First-principles data

1. theta-Al2O3 [C2/m], Mg on Al's site next to a vacancy of Al, charge -1, spin 3/2, on the Al site with 4 O at a mean 1.77 Å and the Al site with 6 O at a mean 1.93 Å, about Cs symmetry, nucleus: O with 2 Al at 1.90 Å, with the most spin: r2SCAN on HSE06 geometries (remark: the ground state is unsure) ¹⁷O nuclear quadrupole coupling e²Qq/h -14.9 MHz, Voronoi spin population of the atom 0.868 electrons
2. HfZrO4 [Pc], Mg on Hf's site next to W on Hf's site, polar orthorhombic phase, Hf and Zr in alternate (001) planes, charge +1, spin 1/2, about C1 symmetry, nucleus: O with 2 Hf at 2.02 to 2.20 Å and 1 Zr at 2.16 Å, 2.64 Å from the atom with the most spin: r2SCAN on HSE06 geometries ¹⁷O nuclear quadrupole coupling e²Qq/h 1.66 MHz, Voronoi spin population of the atom 0.071 electrons
3. HfO2 [Pca21], Zr on Hf's site next to a vacancy of O, charge -1, spin 1/2, on the O site with 4 Hf at a mean 2.18 Å, about C1 symmetry, nucleus: O with 3 Hf at 2.11 to 2.22 Å and 1 Zr at 2.16 Å, 2.16 Å from the atom with the most spin: r2SCAN on HSE06 geometries (remark: the electron may be partly the host's own) ¹⁷O nuclear quadrupole coupling e²Qq/h -1.47 MHz, Voronoi spin population of the atom 0.039 electrons
4. β-gallia [C2/m, #12], Zn incorporated on the Ga sublattice complexed with In incorporated on the Ga sublattice, charge 0, spin 1/2, on the Ga site with 4 O at a mean 1.84 Å and the Ga site with 6 O at a mean 2.00 Å, about Cs symmetry, nucleus: O with 2 Ga at 1.80 to 1.88 Å and 1 Zn at 1.88 Å, 2.98 Å from the atom with the most spin, mean of 2 alike: r2SCAN on HSE06 geometries ¹⁷O nuclear quadrupole coupling e²Qq/h 6.24 MHz, Voronoi spin population of the atom 0.038 electrons
5. cubic yttrium(III) oxide, Al incorporated on the Y sublattice complexed with Al incorporated on the Y sublattice, charge +1, spin 1/2, on the Y site with 6 O at a mean 2.28 Å and the Y site with 6 O at a mean 2.28 Å, about C1 symmetry, nucleus: O with 1 Al at 1.82 Å and 2 Y at 2.33 to 2.35 Å, 2.84 Å from the atom with the most spin: r2SCAN on HSE06 geometries (remark: a lower, rearranged state exists) ¹⁷O nuclear quadrupole coupling e²Qq/h -2.02 MHz, Voronoi spin population of the atom 0.106 electrons
6. rutile titania, interstitial H atom complexed with Mg incorporated on the Ti sublattice, charge 0, spin 1/2, about C1 symmetry, nucleus: O with 1 Mg at 2.09 Å and 2 Ti at 2.09 Å, with the most spin: r2SCAN on HSE06 geometries (remark: this charge is never the stable one) ¹⁷O nuclear quadrupole coupling e²Qq/h -13.5 MHz, Voronoi spin population of the atom 0.819 electrons
7. bixbyite In2O3 [Ia-3], W on In's site next to a vacancy of In, charge +1, spin 1/2, on the In site with 6 O at a mean 2.18 Å and the In site with 6 O at a mean 2.19 Å, about C1 symmetry, nucleus: O with 4 In at 2.16 to 2.22 Å, 2.66 Å from the atom with the most spin: DD-PBE0 on HSE06 geometries (remark: this charge is never the stable one; the sign means little, as η is near 1) ¹⁷O nuclear quadrupole coupling e²Qq/h -1.41 MHz
8. monoclinic zirconium oxide [P21/c, #14], vacancy on the O sublattice complexed with Ca incorporated on the Zr sublattice, charge +1, spin 1/2, on the O site with 3 Zr at a mean 2.09 Å, about C1 symmetry, nucleus: O with 3 Zr at 2.05 to 2.22 Å, 2.53 Å from the atom with the most spin: r2SCAN on HSE06 geometries (remark: this charge is never the stable one) ¹⁷O nuclear quadrupole coupling e²Qq/h -2.08 MHz, Voronoi spin population of the atom 0.118 electrons
9. low quartz (silicon dioxide), Re incorporated on the Si sublattice, charge +1, spin 1, about C2 symmetry, nucleus: O with 2 Si at 1.60 to 1.62 Å, 4.14 Å from the atom with the most spin, mean of 2 alike: r2SCAN on HSE06 geometries ¹⁷O nuclear quadrupole coupling e²Qq/h -4.96 MHz, Voronoi spin population of the atom 0.002 electrons
10. rutile germanium oxide, vacancy on the Ge sublattice complexed with Sb incorporated on the Ge sublattice, charge -2, spin 1/2, about C1 symmetry, nucleus: O with 2 Ge at 1.91 Å, with the most spin: DD-PBE0 on HSE06 geometries (remark: the sign means little, as η is near 1) ¹⁷O nuclear quadrupole coupling e²Qq/h -13.4 MHz
11. zinc(II) oxide (ZnO), In incorporated on the Zn sublattice complexed with Cu incorporated on the Zn sublattice, charge +1, spin 1/2, about C1 symmetry, nucleus: O with 4 Zn at 1.96 to 1.97 Å, 5.03 Å from the atom with the most spin: r2SCAN on HSE06 geometries ¹⁷O nuclear quadrupole coupling e²Qq/h -0.47 MHz, Voronoi spin population of the atom 0.006 electrons
12. hafnium orthosilicate (HfSiO4) [I41/amd, #141], N incorporated on the O sublattice complexed with F incorporated on the O sublattice, charge +1, spin 1/2, about Cs symmetry, nucleus: O with 1 Si at 1.63 Å and 2 Hf at 2.10 to 2.32 Å, 2.96 Å from the atom with the most spin, mean of 2 alike: r2SCAN on HSE06 geometries ¹⁷O nuclear quadrupole coupling e²Qq/h -2.76 MHz, Voronoi spin population of the atom 0.014 electrons